Simulation summary

We ran r2SCAN+rVV10 on the reaction Hf(MeCp)2Me(OMe) → C14H19HfO* + H* (by C-H scission; Hf(MeCp)2Me(OMe) = methoxo(methyl)bis(methylcyclopentadienyl)hafnium) at a full inhibitor layer of aniline (bound by aniline → C6H6N* + ½ H2; 2.7 per nm²) on W(110) (clean surface) (1.48 nm² supercell) and found that its reacting C···H separation at the transition state is 1.42 Å, its reacting H···W separation at the transition state is 2.14 Å and its reacting C···W separation at the transition state is 2.88 Å.
When the reaction Mo(cht)(CO)3 → C10H7MoO3* + H* (by C-H scission, on the surface's metal atoms; Mo(cht)(CO)3 = tricarbonyl(cycloheptatriene)molybdenum) at a full inhibitor layer of ethanol (bound by EtOH → C2H5O* + ½ H2; 6.7 per nm²), less one molecule per cell, on clean TiN(100) (1.78 nm² supercell) is calculated with r2SCAN+rVV10, the reacting C···H separation at the transition state is 1.92 Å, the reacting H···Ti separation at the transition state is 1.91 Å and the reacting C···Ti separation at the transition state is 3.65 Å.
When the reaction Ru(tmm)(CO)3 → C7H5O3Ru* + H* (by C-H scission; Ru(tmm)(CO)3 = tricarbonyl(trimethylenemethane)ruthenium) at a full inhibitor layer of hexafluoroacetylacetone (enol) (bound by Hhfac → C5HO2F6* + ½ H2; 2.5 per nm²) on bare Ru(0001) (1.57 nm² cell) is calculated with r2SCAN+rVV10 (remark: the inhibitors move aside, over an unknown barrier), the reacting C···H separation at the transition state is 1.61 Å, the reacting H···Ru separation at the transition state is 1.63 Å and the reacting C···Ru separation at the transition state is 2.07 Å.
When the reaction Ru(EtCp)2 → C14H17Ru* + H* (by C-H scission; Ru(EtCp)2 = bis(ethylcyclopentadienyl)ruthenium) at a full inhibitor layer of thiophene (bound by thiophene → C4H3S* + ½ H2; 4.7 per nm²) on bare Cu(111) (1.48 nm² cell) is calculated with r2SCAN+rVV10 (remark: an unconfirmed saddle; the inhibitors move aside, over an unknown barrier), the reacting C···H separation at the transition state is 1.87 Å, the reacting H···Cu separation at the transition state is 1.61 Å and the reacting C···Cu separation at the transition state is 2.22 Å.
When the reaction Hf(NMe2)4 → C8H23HfN4* + H* (by C-H scission; Hf(NMe2)4 = tetrakis(dimethylamido)hafnium) at a full inhibitor layer of butanal (bound by butanal → C4H7O* + ½ H2; 6.1 per nm²), less one molecule per cell, on Co(0001) (clean surface) (1.47 nm² supercell) is calculated with r2SCAN+rVV10 (remark: an unconfirmed saddle; the inhibitors move aside, over an unknown barrier; the reference layer relaxed to a lower form), the reacting C···H separation at the transition state is 1.86 Å, the reacting H···Co separation at the transition state is 1.70 Å and the reacting C···Co separation at the transition state is 3.16 Å.
We ran r2SCAN+rVV10 on the reaction Ru(EtCp)2 → C14H17Ru* + H* (by C-H scission; Ru(EtCp)2 = bis(ethylcyclopentadienyl)ruthenium) at a full inhibitor layer of (dimethylamino)trimethylsilane (bound by SiMe3(NMe2) → SiC4H12N* + CH3*; 1.1 per nm²) on clean tungsten-terminated WC(0001) (0.88 nm² supercell) (remark: an unconfirmed saddle) and found that its reacting C···H separation at the transition state is 1.50 Å, its reacting H···W separation at the transition state is 1.86 Å and its reacting C···W separation at the transition state is 2.33 Å.
When the reaction Hf(NMe2)4 → C8H23HfN4* + H* (by C-H scission, on the surface's metal atoms; Hf(NMe2)4 = tetrakis(dimethylamido)hafnium) at a full inhibitor layer of (dimethylamino)trimethylsilane (bound by SiMe3(NMe2) → SiC3H9* + C2H6N*; 1.1 per nm²) on (2×1)-O/Mo(110) with 1/2 ML of O at 3-fold sites (1.82 nm² supercell) is calculated with r2SCAN+rVV10 (remark: the inhibitors move aside, over an unknown barrier), the reacting C···H separation at the transition state is 1.61 Å, the reacting H···Mo separation at the transition state is 1.83 Å and the reacting C···Mo separation at the transition state is 2.33 Å.
We ran r2SCAN+rVV10 on the reaction Hf(NMe2)4 → C8H23HfN4* + H* (by C-H scission; Hf(NMe2)4 = tetrakis(dimethylamido)hafnium) at a full inhibitor layer of butanal (bound by butanal → C4H7O* + ½ H2; 5.4 per nm²), less one molecule per cell, on Pt(111) (clean surface) (1.67 nm² supercell) (remark: the reference layer relaxed to a lower form) and found that its reacting C···H separation at the transition state is 1.63 Å, its reacting H···Pt separation at the transition state is 1.67 Å and its reacting C···Pt separation at the transition state is 3.76 Å.
We ran r2SCAN+rVV10 on the reaction Hf(NMe2)4 → C8H23HfN4* + H* (by C-H scission, on the surface's metal atoms; Hf(NMe2)4 = tetrakis(dimethylamido)hafnium) at a full inhibitor layer of ethanol (bound by EtOH → C2H5O* + ½ H2; 7.8 per nm²), less one molecule per cell, on bare cubic TaN(100), distorted (1.54 nm² supercell) (remark: the ideal slab's distortion is peculiar to this cell) and found that its reacting C···H separation at the transition state is 1.94 Å, its reacting H···Ta separation at the transition state is 1.88 Å and its reacting C···Ta separation at the transition state is 3.53 Å.